Simulation summary

Calculations on an In atom (neighbours O at 2.12, 2.13, 2.20, 2.22, 2.24 and 2.40 Å; nearest metal Zn at 3.06 Å; 4.86 Å from the defect) at an O vacancy (charge +1; the missing O was bonded to 2 In and 1 Zn; nearest metals In at 2.0 Å, In at 2.0 Å, Zn at 2.2 Å, Zn at 3.1 Å and Ga at 3.1 Å) in low-density amorphous InGaZnO4 (5.24 g/cm³) with DFT (r2SCAN) (remark: a learned potential made the glass; this form is never the stable one in HSE06) yield an integrated s spin density within the atom's PAW sphere of 0.004 electrons, a p-electron spin moment of the atom within its PAW sphere of 0.001 electrons and a d component of the site-projected spin magnetisation (PAW sphere) of 0.000 electrons.